Computed values

amorphous In-Zn mixed oxide with a molar In-to-Zn ratio of 1:5, In atom (neighbours O at 2.11, 2.11, 2.12, 2.17 and 2.32 Å; nearest metal Zn at 2.89 Å; 2.74 Å from the defect) at interstitial H (charge 0; as H on metal; nearest metals Zn at 1.6 Å, Zn at 1.8 Å, In at 2.7 Å, Zn at 2.9 Å and Zn at 2.9 Å) | LAK on r²SCAN geometries (remark: a learned potential made the glass; the structure isn't a minimum in HSE06; the isotropic part lacks core polarization; this form is never the stable one in HSE06) | ¹¹⁵In isotropic hyperfine coupling constant: -55.5 MHz | principal ¹¹⁵In hyperfine coupling constant of least magnitude: -53.7 MHz | intermediate-magnitude principal value of the ¹¹⁵In hyperfine tensor: -54.8 MHz | largest-magnitude principal value of the ¹¹⁵In hyperfine tensor: -57.9 MHz
Zr4NiP (P4/mcc), geometry optimized at the r²SCAN level | PBEsol | a-axis ρ₀λ figure of merit in the constant-mean-free-path approximation: 19.7 ×10⁻¹⁶ Ω m² | ρλ along the c axis at constant λ: 14.9 ×10⁻¹⁶ Ω m² | resistivity × mean free path (constant MFP, based on direction-averaged conductivity): 17.8 ×10⁻¹⁶ Ω m²
single Cu atom adsorbed at an A-type, square-microfaceted step of Co(0001) | transition-state theory on r²SCAN+rVV10 with RPBE's prefactor (remark: this method missed its lab check on barriers) | downhill hop rate across the step edge, per path, 25 °C: 16 s⁻¹ | downhill hop rate across the step edge, per path, 100 °C: 2600 s⁻¹ | downhill hop rate across the step edge, per path, 250 °C: 850000 s⁻¹ | downhill hop rate across the step edge, per path, 400 °C: 2.1e+07 s⁻¹
Σ73 (1 1 12)[1-10] symmetric tilt grain boundary in bcc Mo | r²SCAN + Landauer transport (remark: this method missed its lab check; may depend on the cell's size) | areal resistance: 0.508 fΩ m² | electron reflection coefficient R (mean): 38.6 % | ballistic Landauer conductance per unit area: 0.7593 ×10¹⁵ S/m²